amorphous In-Ga-O with In:Ga = 2:1, O atom (bonded to 1 In and 2 Ga; 3.52 Å from the defect) at interstitial H (charge +1; as a hydroxyl; nearest metals Ga at 2.5 Å, Ga at 2.6 Å, Ga at 2.6 Å, In at 2.8 Å and In at 2.9 Å) by HSE06 on r²SCAN geometries (remark: such values missed their lab check; a learned potential made the glass; the sign means little, as η is near 1) -> electric quadrupole coupling constant C_Q of the O-17 nucleus 4.71 MHz
a-InGaZnO4 (cooling rate 270 K/ps), O atom (bonded to 3 In at 2.04 to 2.15 Å), pristine, quenched model 8 by r²SCAN with semicore states (remark: such values missed their lab check; a learned potential made the glass) -> electric quadrupole coupling constant C_Q of the O-17 nucleus 4.27 MHz
In2O3 (amorphous), O atom (bonded to 3 In; 3.13 Å from the defect) at an O vacancy (charge 0; the missing O was bonded to 4 In; nearest metals In at 2.0 Å, In at 2.0 Å, In at 2.4 Å, In at 2.7 Å and In at 4.0 Å) by LAK on r²SCAN geometries (remark: such values missed their lab check; a learned potential made the glass; it may ionize in a larger cell) -> electric quadrupole coupling constant C_Q of the O-17 nucleus 2.48 MHz
amorphous phase of In-Ga-Zn-O with 3:2:1 cation stoichiometry, O atom (bonded to 4 In; 2.66 Å from the defect) at an O vacancy holding one H (charge +1; as H on metal; the missing O was bonded to 2 In and 2 Ga; nearest metals Ga at 2.1 Å, In at 2.2 Å, In at 2.2 Å, Ga at 2.4 Å and In at 3.5 Å) by DFT-r2SCAN (remark: such values missed their lab check; a learned potential made the glass) -> electric quadrupole coupling constant C_Q of the O-17 nucleus -1.85 MHz, asymmetry η_Q of the quadrupole coupling tensor 0.47
amorphous In-Zn-O with In:Zn = 1:1, O atom (bonded to 3 In and 1 Zn; 2.70 Å from the defect) at an O vacancy holding two H (charge +2; as one H on metal and a hydroxyl; the missing O was bonded to 3 In and 1 Zn; nearest metals Zn at 1.9 Å, In at 2.2 Å, In at 2.2 Å, In at 2.7 Å and Zn at 3.3 Å) by DFT-r2SCAN (remark: such values missed their lab check; a learned potential made the glass; the structure isn't a minimum in HSE06) -> electric quadrupole coupling constant C_Q of the O-17 nucleus 1.10 MHz, asymmetry η_Q of the quadrupole coupling tensor 0.85
amorphous In-Zn-O with In:Zn = 2:1, O atom (bonded to 2 In and 2 Zn; 3.54 Å from the defect) at interstitial H (charge +1; as a hydroxyl; nearest metals In at 2.6 Å, In at 2.6 Å, Zn at 2.7 Å, Zn at 2.8 Å and Zn at 3.0 Å) by LAK on r²SCAN geometries (remark: such values missed their lab check; a learned potential made the glass; includes a lasting rearrangement of the glass) -> electric quadrupole coupling constant C_Q of the O-17 nucleus -0.98 MHz
amorphous phase of In-Ga-Zn-O with 1:3:6 cation stoichiometry, O atom (bonded to 1 Ga and 3 Zn at 1.83 to 2.04 Å), pristine, quenched model 3 by r²SCAN with semicore states (remark: such values missed their lab check; a learned potential made the glass) -> electric quadrupole coupling constant C_Q of the O-17 nucleus 2.71 MHz
Ga2O3 (amorphous), O atom (bonded to 3 Ga; 3.48 Å from the defect) at an O vacancy holding two H (charge 0; as two H on metals; the missing O was bonded to 3 Ga; nearest metals Ga at 1.8 Å, Ga at 1.8 Å, Ga at 2.5 Å, Ga at 3.1 Å and Ga at 3.5 Å) by HSE06 on r²SCAN geometries (remark: such values missed their lab check; a learned potential made the glass) -> electric quadrupole coupling constant C_Q of the O-17 nucleus 6.20 MHz
amorphous In-Ga-Zn oxide (In:Ga:Zn = 1:2:1), O atom (neighbours Ga at 1.88 Å (which has 4 O), Ga at 1.92 Å (5 O), Ga at 1.93 Å (4 O), Zn at 2.30 Å (5 O); 2.41 Å from the defect) at interstitial H (charge -1; as H on metal; nearest metals Ga at 1.7 Å, Zn at 1.7 Å, Ga at 2.5 Å, Zn at 2.7 Å and Ga at 3.0 Å) by HSE06 on r²SCAN geometries (remark: such values missed their lab check; a learned potential made the glass; usually not the lowest form at this charge; includes a lasting rearrangement of the glass) -> electric quadrupole coupling constant C_Q of the O-17 nucleus 4.26 MHz, asymmetry η_Q of the quadrupole coupling tensor 0.32
amorphous In-Ga-O with In:Ga = 1:1, O atom (bonded to 1 In and 2 Ga at 1.82 to 2.16 Å), pristine, quenched model 3 by r²SCAN with semicore states (remark: such values missed their lab check; a learned potential made the glass) -> electric quadrupole coupling constant C_Q of the O-17 nucleus 5.16 MHz
amorphous In-Ga-O with In:Ga = 1:2, O atom (bonded to 2 In and 2 Ga at 1.98 to 2.22 Å), pristine, quenched model 2 by r²SCAN with semicore states (remark: such values missed their lab check; a learned potential made the glass) -> electric quadrupole coupling constant C_Q of the O-17 nucleus -1.93 MHz
amorphous In-Ga-O with In:Ga = 3:1, O atom (bonded to 3 In; to 4 In without the defect; 3.09 Å from the defect) at interstitial H (charge -1; as H on metal; nearest metals Ga at 1.5 Å, In at 2.3 Å, In at 2.5 Å, In at 3.3 Å and Ga at 3.4 Å) by DFT-r2SCAN (remark: such values missed their lab check; a learned potential made the glass; usually not the lowest form at this charge; includes a lasting rearrangement of the glass) -> electric quadrupole coupling constant C_Q of the O-17 nucleus 3.44 MHz, asymmetry η_Q of the quadrupole coupling tensor 0.20
amorphous phase of In-Ga-Zn-O with 4:2:3 cation stoichiometry, O atom (bonded to 1 In and 3 Zn; 3.49 Å from the defect) at interstitial H (charge +1; as a hydroxyl; nearest metals Ga at 2.3 Å, Zn at 2.4 Å, Ga at 2.8 Å, In at 3.1 Å and Zn at 3.2 Å) by LAK on r²SCAN geometries (remark: such values missed their lab check; a learned potential made the glass) -> electric quadrupole coupling constant C_Q of the O-17 nucleus 2.52 MHz
amorphous In-Ga-Zn oxide (In:Ga:Zn = 2:1:2), O atom (bonded to 1 In and 3 Zn; 2.58 Å from the defect) at interstitial H (charge -1; as H on metal; nearest metals Zn at 1.5 Å, Zn at 1.9 Å, Zn at 2.3 Å, In at 2.7 Å and Zn at 3.3 Å) by HSE06 on r²SCAN geometries (remark: such values missed their lab check; a learned potential made the glass; usually not the lowest form at this charge; includes a lasting rearrangement of the glass) -> electric quadrupole coupling constant C_Q of the O-17 nucleus -3.13 MHz
amorphous In-Zn-O with In:Zn = 1:3, O atom (bonded to 3 In and 1 Zn; 2.95 Å from the defect) at an O vacancy holding two H (charge +2; as one H on metal and a hydroxyl; the missing O was bonded to 3 In and 1 Zn; nearest metals Zn at 2.1 Å, In at 2.1 Å, In at 2.2 Å, In at 2.7 Å and Zn at 2.8 Å) by LAK on r²SCAN geometries (remark: such values missed their lab check; a learned potential made the glass) -> electric quadrupole coupling constant C_Q of the O-17 nucleus -3.92 MHz
amorphous phase of In-Ga-Zn-O with 1:1:2 cation stoichiometry, O atom (bonded to 2 In and 2 Zn; 3.28 Å from the defect) at an O vacancy (charge 0; the missing O was bonded to 1 Ga and 2 Zn; nearest metals Ga at 1.5 Å, Zn at 1.6 Å, Zn at 2.0 Å, Zn at 3.5 Å and Zn at 3.6 Å) by DFT-r2SCAN (remark: such values missed their lab check; a learned potential made the glass; the sign means little, as η is near 1) -> electric quadrupole coupling constant C_Q of the O-17 nucleus 2.13 MHz, asymmetry η_Q of the quadrupole coupling tensor 0.99